Lu2BiSbO8 (#5) was studied in r²SCAN, where its directionally averaged hole effective mass (harmonic mean) equals 3.322 m_0, its ω_max(Γ) of the simulation cell equals 704.7 cm-1 and its LuBiO4–LuSbO4 mixing energy (C2/c endmembers as reference) equals 7.355 meV atom⁻¹.